DFT results

non-spin-polarized r²SCAN+rVV10//rev-vdW-DF2 in VASP run on conversion of adsorbed H2O and adsorbed iodine into adsorbed HI and adsorbed OH on W(110) (remark: the same calculation in rev-vdW-DF2 missed its lab check; these minima needn't be the lowest) finished: ETS − E_min, with min the local minimum just before the transition state = 1.053 eV, reverse activation barrier from the local minimum immediately after the transition state = 0.017 eV
non-spin-polarized r²SCAN+rVV10//rev-vdW-DF2 in VASP run on the reaction Pt(Cp)* → Pt* + (Cp)* on Pt(111) (remark: the same calculation in rev-vdW-DF2 missed its lab check; these minima needn't be the lowest) finished: ETS − E_min, with min the local minimum just before the transition state = 0.339 eV, reverse activation barrier from the local minimum immediately after the transition state = 0.215 eV